{"compound": "Sr2AgBi", "space_group": "Fm-3m", "method": "AM05", "remark": "doubtful: it includes the strain energy of another functional's geometry", "energy relative to the P4/mmm (form 1) phase [meV atom⁻¹]": -101.0}